DFT results

Calculations on the (111) surface plane of MgZnSi in Cmmm with r2SCAN yield a vacuum work function of 4.7 eV.
With r2SCAN, we obtain for the (150) surface of Ca3Y2C10 in Immm a vacuum work function of 2.7 eV.
Calculations on the (112) surface plane of MoTc4BeSi2 in I4/mcm with r2SCAN yield a vacuum work function of 4.5 eV.
Calculations on the (112) surface of TiFe4Co4ZnGa2 in I-4m2 with r2SCAN yield a vacuum work function of 4.1 eV.
Calculations on the (110) surface plane of NdZn2Ge2 in I4/mmm with r2SCAN yield a vacuum work function of 4.0 eV.
Calculations on the (211) surface plane of Cu4Zn3Sn in Im-3m with r2SCAN yield a vacuum work function of 4.5 eV.
With r2SCAN, we obtain for the (211) surface plane of NiP in Fm-3m (spin-restricted) a vacuum work function of 5.0 eV.
With r2SCAN, we obtain for the (110) surface plane of Nb4WSi3 in I4/mcm a vacuum work function of 4.5 eV.
Calculations on the (102) surface plane of In4As3Te in I-42m with r2SCAN+rVV10 yield a vacuum work function of 4.1 eV.
With r2SCAN, we obtain for the (041) surface plane of CaMnB4 in Pbam a vacuum work function of 3.8 eV.
With r2SCAN, we obtain for the (01-1) surface plane of K2GeH2 in P-1 a vacuum work function of 2.0 eV.
Calculations on the (10-1) surface plane of Zr2OsPtSb2 in P2_1/m with r2SCAN yield a vacuum work function of 3.8 eV.
Calculations on the (11-20) surface plane of AlGe2Si2As in P3m1 with r2SCAN yield a vacuum work function of 4.8 eV.
With r2SCAN, we obtain for the (0001) surface plane of YNbB4 in P6/mmm a vacuum work function of 3.4 eV.
With r2SCAN, we obtain for the (114) surface of HoPt7Ge2 in I4/mmm a vacuum work function of 4.8 eV.
Calculations on the (01-12) surface plane of RbAuZn in P-3m1 with LDA yield a vacuum work function of 3.3 eV.
Calculations on the (110) surface of HfZrCu2 in P4mm with r2SCAN yield a vacuum work function of 4.2 eV.
With r2SCAN, we obtain for the (0001) surface plane of V4S7 in P-3 a vacuum work function of 5.1 eV.
With r2SCAN, we obtain for the (111) surface plane of β1-Cu3Al a vacuum work function of 4.5 eV.
Calculations on the (212) surface plane of MnNi2Pt in P4/mmm with r2SCAN yield a vacuum work function of 4.5 eV.
With r2SCAN, we obtain for the (301) surface plane of V2C in Pnma a vacuum work function of 4.5 eV.
Calculations on the (001) surface plane of ScTi2Os3 in P4/mmm with PBEsol yield a vacuum work function of 2.6 eV.
Calculations on the (041) surface plane of YNiAl2 in Cmcm (spin-restricted) with r2SCAN yield a vacuum work function of 3.7 eV.
With PBEsol, we obtain for the (112) surface plane of Rh2Te in Pnma a vacuum work function of 4.5 eV.